Simulation summary

Within HSE06 ΔSCF on r2SCAN+rVV10 geometries, an N atom (in C9H17N2Zr; bonded to 2 C and Zr, and to Ga of the surface) of the adsorbed product of the step O-H* + ZrCp(NMe2)3 → O-Zr(C5H5)(NMe2)2* + HNMe2 on OH-covered β-Ga$_2$O$_3$(010) (terminal hydroxyl density 5.8 nm⁻², bridging hydroxyl density 5.8 nm⁻²) (at a coverage of 0.73/nm²) (remark: not checked against measurements; the product may have lower forms) is found to have a N 1s core-level shift (CLS) vs. gas-phase CpZr(NMe2)3 N bonded to 2 C and Zr, mean of 3 alike atoms of 0.14 eV.
Within optB88-vdW on rev-vdW-DF2 geometries, an ordered monolayer of the carboxylic acid C13H10O2 (R-COOH → RCOO* + ½ H2, R = biphenyl-4-yl) on bare Pt(111) (4.28 molecules per nm², 2 per cell) (remark: this kind of calculation missed its lab check; such changes were mostly too negative; noisy by about 0.05 eV) is found to have a work function shift relative to the uncoated surface of -2.26 eV.
Within r2SCAN+rVV10, HfO$_2$ (polar orthorhombic Pca2₁) doped with Y on 6.25% of the cation sublattice and charge-balanced by vacancies on 1.56% of O sites (lattice-matched to the polar phase's (001) plane under +2% biaxial strain, own minimum-energy orientation, cation disorder from a single Hf$_{30}$Y$_2$O$_{63}$ SQS) is found to have an average volume per cation of 34.18 Å³ and an in-plane film stress, averaged over the two in-plane directions (tensile > 0) of 5.8 GPa.
Within HISS, H_i near the m-ZrO$_2$(001)/a-SiO$_2$ interface (depth of 0.7 Å in amorphous SiO$_2$ from interface 1, 1 O neighbor(s) in charge state +1, 1 Si neighbor(s) in charge state -1) (remark: one site in one model; shallow levels aren't counted; its depth differs with its charge) is found to have an equilibrium defect charge state for E$_F$ at the monoclinic ZrO$_2$ VBM of 1 e and a lowest-formation-energy charge state for E$_F$ at the conduction band edge of m-ZrO$_2$ of -1 e.
HF$_2$⁻-mediated Si–N bond breaking in the Si(NHSiH$_3$)$_2$(NH$_2$)-NHSiH$_3$ cluster model of silicon nitride in water (extra explicit waters: 3, etchant: 1 M, mechanism: associative) was studied in ωB97M-V/SMD//B3LYP-D4 (remark: this method missed its lab check), where its electronic energy of INT3 (adduct) relative to the separated reactants equals -39.2 kJ/mol.
Within r2SCAN with HSE06 band edges, an Ag-on-Hf substitution in tetragonal HfO$_2$ (optimal growth conditions for doping, Ag at 0 eV and Hf at -9.07 eV on a chemical-potential scale where the pure elements are 0) (remark: not checked against measurements) is found to have a ΔE$_f$(q = +1) with the Fermi energy at the VBM of 2.65 eV, a ΔE$_f$(q = 0) with the Fermi energy at the VBM of 4.42 eV, a ΔE$_f$(q = -1) with the Fermi energy at the VBM of 5.82 eV, a ΔE$_f$(q = -2) with the Fermi energy at the VBM of 7.62 eV, a ΔE$_f$(q = -3) with the Fermi energy at the VBM of 10.06 eV and a ΔE$_f$(q = -4) with the Fermi energy at the VBM of 15.80 eV.
Within HSE06 on r2SCAN geometries, a Zn atom (bonded to 3 O; to 4 O without the defect; 3.76 Å from the defect) at an O vacancy holding two H (charge +2; as one H on metal and a hydroxyl; the missing O was bonded to 4 Zn; nearest metals Zn at 1.7 Å, Zn at 2.0 Å, Zn at 2.2 Å, Zn at 2.6 Å and In at 3.1 Å) in amorphous indium zinc oxide with an atomic In:Zn ratio of 1:5 (remark: such values missed their lab check; a learned potential made the glass; includes a lasting rearrangement of the glass) is found to have a ⁶⁷Zn quadrupole coupling constant (C_Q) of 50.0 MHz.
Within r2SCAN ΔSCF, an In atom (neighbours O at 2.08, 2.08, 2.09 and 2.41 Å; H at 1.71 Å; nearest metal Zn at 2.84 Å; 1.71 Å from the defect) at an O vacancy with one H 3.3 Å away (charge -1; as H on metal; the missing O was bonded to 2 In and 2 Zn; the metals nearest to the vacant site are In at 1.6 Å, Zn at 1.8 Å, Zn at 2.0 Å, Zn at 2.3 Å and Zn at 3.6 Å) in a-InGaZnO (In:Ga:Zn = 5:1:6) (remark: not checked against measurements; a learned potential made the glass; it may ionize in a larger cell; metals trap two of the electrons, and in HSE06 such forms are almost never as stable as charge +1; without the cell's charged background, about 0.2 eV higher per unit of positive charge) is found to have an E$_B$(In 3d) − ⟨E$_B$(In 3d, defect-free film)⟩ of -0.48 eV.
Ti(NMe2)4 adsorbed on bare GaAs(110) (adsorbed as the whole molecule, 0.74 per square nanometre) was studied in r2SCAN+rVV10 (remark: this method missed its lab check), where its E$_{ads}$ (negative for stable adsorption) equals -1.59 eV.
Within r²SCAN, interstitial H paired with Zn substituting for Cu in Cu in Fm-3m (108-site supercell, pair separation 3.99 Å, 1 common host neighbor, H coordinated by 6 Cu) (remark: not checked against measurements) is found to have a binding energy E$_b$ (positive values indicate an attractive interaction) of -0.001 eV.
Within HSE06 ΔSCF, an O atom (bonded to 3 Si at 1.76 to 1.79 Å; 2.4 Å from the defect's centre; 1.3 Å into the amorphous SiO2 from the interface at the N face (000-1) of GaN) at an O vacancy (charge +2; 2.7 Å into the amorphous SiO2 from the interface at the N face (000-1) of GaN) in a stack of slab of GaN with SiO$_2$-covered polar faces (remark: atoms' shifts narrowly missed their lab check; one small model of the interface) is found to have an O 1s XPS peak shift toward higher binding energy from the average position inside the amorphous SiO$_2$ before the defect is introduced of 2.57 eV.
Ga-P bond oxidation in an aqueous medium with H$_2$O$_2$ as the oxidizing agent (GaP represented by a Ga(OH)$_2$(H$_2$O)-PH$_2$ cluster) (multistep oxidation in 1 M etchant with 2 extra explicit solvent waters) was studied in LC-ωPBE-D3(BJ)/SMD//B3LYP-D4 (remark: this method missed its lab check; the metal has fewer neighbors than in many solids, so may react far more easily than its film; the metal may hold too few waters; ωB97M-V's barriers on metals are below measured ones), where its Gibbs free energy of activation ΔG‡ at 25 °C for the greatest climb from the reactants or any previously reached minimum equals 109.4 kJ/mol and its log10(k$_{Eyring}$/s⁻¹) per bond at 25 °C with 1 mol/L etchant equals -6.4.